At the r2SCAN+U level, Ba2Mn(PO4)2 (P21/c) shows a principal component of the electric field gradient at the manganese site of 3.36 ×10²¹ V/m², a quadrupole asymmetry parameter for manganese of 0.66, a Mn quadrupolar coupling constant C_Q (absolute value) of 26.8 MHz and a maximum manganese nuclear quadrupole resonance (NQR) frequency of 7.51 MHz. At the DFT-r2SCAN level, GaGeO3 (No. 162) shows a principal component of the electric field gradient at the gallium site of 0.73 ×10²¹ V/m², a quadrupole asymmetry parameter for gallium of 0.00, a Ga quadrupolar coupling constant C_Q (absolute value) of 3.01 MHz, a maximum gallium nuclear quadrupole resonance (NQR) frequency of 1.50 MHz, a principal component of the electric field gradient at the germanium site of -7.33 ×10²¹ V/m² and a quadrupole asymmetry parameter for germanium of 0.00. At the DFT-r2SCAN level, La2Rh3IrGe4 (No. 115) shows a principal component of the electric field gradient at the lanthanum site of -6.57 ×10²¹ V/m², a quadrupole asymmetry parameter for lanthanum of 0.10, a La quadrupolar coupling constant C_Q (absolute value) of 32.7 MHz and a maximum lanthanum nuclear quadrupole resonance (NQR) frequency of 7.01 MHz. According to DFT-r2SCAN, BeAl2SiN4 (No. 121) has a principal component of the electric field gradient at the beryllium site of 0.154 ×10²¹ V/m², a quadrupole asymmetry parameter for beryllium of 0.00, a Be quadrupolar coupling constant C_Q (absolute value) of 0.197 MHz, a maximum beryllium nuclear quadrupole resonance (NQR) frequency of 0.098 MHz, a principal component of the electric field gradient at the aluminum site of -0.76 ×10²¹ V/m² and a quadrupole asymmetry parameter for aluminum of 0.00. According to DFT-r2SCAN, TiCr6P4 (No. 187) has a principal component of the electric field gradient at the titanium site of 0.74 ×10²¹ V/m², a quadrupole asymmetry parameter for titanium of 0.98, a Ti quadrupolar coupling constant C_Q (absolute value) of 4.41 MHz and a maximum titanium nuclear quadrupole resonance (NQR) frequency of 0.847 MHz. At the r2SCAN+U level, LaCrUO6 (No. 163) shows a principal component of the electric field gradient at the lanthanum site of -7.27 ×10²¹ V/m², a quadrupole asymmetry parameter for lanthanum of 0.00, a La quadrupolar coupling constant C_Q (absolute value) of 36.2 MHz, a maximum lanthanum nuclear quadrupole resonance (NQR) frequency of 7.76 MHz, a principal component of the electric field gradient at the chromium site of -0.44 ×10²¹ V/m² and a quadrupole asymmetry parameter for chromium of 0.00. According to DFT-r2SCAN, Ca3GeS4 (No. 25) has a principal component of the electric field gradient at the germanium site of 6.01 ×10²¹ V/m², a quadrupole asymmetry parameter for germanium of 0.27, a Ge quadrupolar coupling constant C_Q (absolute value) of 28.5 MHz and a maximum germanium nuclear quadrupole resonance (NQR) frequency of 4.72 MHz. At the DFT-r2SCAN level, RbMnZrS3 (No. 63) shows a principal component of the electric field gradient at the rubidium site of 3.95 ×10²¹ V/m², a quadrupole asymmetry parameter for rubidium of 0.34, a Rb quadrupolar coupling constant C_Q (absolute value) of 12.7 MHz, a maximum rubidium nuclear quadrupole resonance (NQR) frequency of 6.49 MHz, a principal component of the electric field gradient at the manganese site of -3.98 ×10²¹ V/m² and a quadrupole asymmetry parameter for manganese of 0.12. At the r2SCAN+U level, FeCrF6 (R-3) shows a principal component of the electric field gradient at the fluorine site of 11.7 ×10²¹ V/m² and a quadrupole asymmetry parameter for fluorine of 0.25. At the r2SCAN+rVV10 level, TiS2I2 (No. 12) shows a principal component of the electric field gradient at the titanium site of 1.46 ×10²¹ V/m², a quadrupole asymmetry parameter for titanium of 0.62, a Ti quadrupolar coupling constant C_Q (absolute value) of 8.73 MHz, a maximum titanium nuclear quadrupole resonance (NQR) frequency of 1.79 MHz, a principal component of the electric field gradient at the iodine site of -30.2 ×10²¹ V/m² and a quadrupole asymmetry parameter for iodine of 0.75. At the r2SCAN+rVV10 level, Ba2Cd2O2SeS (P3m1) shows a principal component of the electric field gradient at the selenium site of -8.17 ×10²¹ V/m², a quadrupole asymmetry parameter for selenium of 0.00, a principal component of the electric field gradient at the sulfur site of -6.35 ×10²¹ V/m², a quadrupole asymmetry parameter for sulfur of 0.00, a S quadrupolar coupling constant C_Q (absolute value) of 10.6 MHz and a maximum sulfur nuclear quadrupole resonance (NQR) frequency of 5.32 MHz. At the r2SCAN+rVV10 level, Mg5O4(OH)2 (No. 164) shows a principal component of the electric field gradient at the hydrogen site of 4.62 ×10²¹ V/m², a quadrupole asymmetry parameter for hydrogen of 0.00, a H quadrupolar coupling constant C_Q (absolute value) of 0.319 MHz and a maximum hydrogen nuclear quadrupole resonance (NQR) frequency of 0.240 MHz. At the DFT-r2SCAN level, Sc3Cu3GeSi2 (P-62m) shows a principal component of the electric field gradient at the scandium site of 2.09 ×10²¹ V/m², a quadrupole asymmetry parameter for scandium of 0.76, a Sc quadrupolar coupling constant C_Q (absolute value) of 11.1 MHz, a maximum scandium nuclear quadrupole resonance (NQR) frequency of 2.23 MHz, a principal component of the electric field gradient at the copper site of -1.00 ×10²¹ V/m² and a quadrupole asymmetry parameter for copper of 0.01. According to DFT-r2SCAN, BaAl2Sb2O7 (No. 155) has a principal component of the electric field gradient at the barium site of -1.98 ×10²¹ V/m², a quadrupole asymmetry parameter for barium of 0.00, a Ba quadrupolar coupling constant C_Q (absolute value) of 11.3 MHz, a maximum barium nuclear quadrupole resonance (NQR) frequency of 5.65 MHz, a principal component of the electric field gradient at the aluminum site of -0.65 ×10²¹ V/m² and a quadrupole asymmetry parameter for aluminum of 0.00. According to DFT-r2SCAN, Na3ZnH5 (I4/mcm) has a principal component of the electric field gradient at the zinc site of -1.35 ×10²¹ V/m², a quadrupole asymmetry parameter for zinc of 0.00, a Zn quadrupolar coupling constant C_Q (absolute value) of 3.98 MHz and a maximum zinc nuclear quadrupole resonance (NQR) frequency of 1.20 MHz. According to DFT-r2SCAN, SrAgGa3 (No. 107) has a principal component of the electric field gradient at the strontium site of 3.09 ×10²¹ V/m², a quadrupole asymmetry parameter for strontium of 0.00, a Sr quadrupolar coupling constant C_Q (absolute value) of 22.8 MHz, a maximum strontium nuclear quadrupole resonance (NQR) frequency of 3.80 MHz, a principal component of the electric field gradient at the silver site of -4.12 ×10²¹ V/m² and a quadrupole asymmetry parameter for silver of 0.00. According to r2SCAN+rVV10, C20H10CoN12 (P-1) has a principal component of the electric field gradient at the cobalt site of -12.3 ×10²¹ V/m², a quadrupole asymmetry parameter for cobalt of 0.39, a Co quadrupolar coupling constant C_Q (absolute value) of 125 MHz and a maximum cobalt nuclear quadrupole resonance (NQR) frequency of 26.3 MHz. At the DFT-r2SCAN level, Sr2Ir3AgGa4 (P-4m2) shows a principal component of the electric field gradient at the strontium site of -2.35 ×10²¹ V/m², a quadrupole asymmetry parameter for strontium of 0.80, a Sr quadrupolar coupling constant C_Q (absolute value) of 17.4 MHz, a maximum strontium nuclear quadrupole resonance (NQR) frequency of 2.74 MHz, a principal component of the electric field gradient at the silver site of 13.9 ×10²¹ V/m² and a quadrupole asymmetry parameter for silver of 0.00. At the DFT-r2SCAN level, RhVO4 (No. 63) shows a principal component of the electric field gradient at the rhodium site of -3.97 ×10²¹ V/m², a quadrupole asymmetry parameter for rhodium of 0.15, a principal component of the electric field gradient at the vanadium site of 3.28 ×10²¹ V/m², a quadrupole asymmetry parameter for vanadium of 0.05, a V quadrupolar coupling constant C_Q (absolute value) of 4.12 MHz and a maximum vanadium nuclear quadrupole resonance (NQR) frequency of 0.883 MHz. At the r2SCAN+rVV10 level, C3H8N2O6Zn (No. 19) shows a principal component of the electric field gradient at the zinc site of 1.72 ×10²¹ V/m², a quadrupole asymmetry parameter for zinc of 0.14, a Zn quadrupolar coupling constant C_Q (absolute value) of 5.08 MHz and a maximum zinc nuclear quadrupole resonance (NQR) frequency of 1.52 MHz. According to DFT-r2SCAN, NaGaOSe (No. 26) has a principal component of the electric field gradient at the selenium site of -22.3 ×10²¹ V/m² and a quadrupole asymmetry parameter for selenium of 0.62. According to DFT-r2SCAN, VRhH (No. 123) has a principal component of the electric field gradient at the hydrogen site of -0.21 ×10²¹ V/m², a quadrupole asymmetry parameter for hydrogen of 0.00, a H quadrupolar coupling constant C_Q (absolute value) of 0.015 MHz and a maximum hydrogen nuclear quadrupole resonance (NQR) frequency of 0.011 MHz. According to DFT-r2SCAN, Hf3FeB7 (No. 63) has a principal component of the electric field gradient at the iron site of -1.34 ×10²¹ V/m² and a quadrupole asymmetry parameter for iron of 0.25. According to r2SCAN+U, YCrUO6 (No. 163) has a principal component of the electric field gradient at the oxygen site of -3.31 ×10²¹ V/m², a quadrupole asymmetry parameter for oxygen of 0.93, an O quadrupolar coupling constant C_Q (absolute value) of 2.05 MHz and a maximum oxygen nuclear quadrupole resonance (NQR) frequency of 0.548 MHz.